{"compound": "the gas-phase dissociative ionization e⁻ + CH3Br → CH2Br⁺ + H + 2 e⁻", "method": "r2SCAN-D4//ωB97X-D3(BJ)", "0 K thermochemical limit for the reaction [eV]": 12.83}